Simulation summary

Formula & System & Functional & Remark & Most stable defect charge state with the Fermi energy at the valence-band maximum of Al₀.₂₅Ga₀.₇₅N [e] & Stable charge state for the Fermi level at the Al₀.₂₅Ga₀.₇₅N conduction band minimum [e] \\
\hline
a Ga dangling bond (backed by three N) with added F near the interface of Si3N4 on the polar faces of Al0.25Ga0.75N & 0.6 Å into the Al0.25Ga0.75N from interface 1, the metal face, (0001), of Al0.25Ga0.75N against Si3N4 & HISS & one site in one model; shallow levels aren't counted; a lower structure may be missing; the passivant also bonds to other atoms; the carrier is trapped on other atoms nearby & 2 & 0.00 \\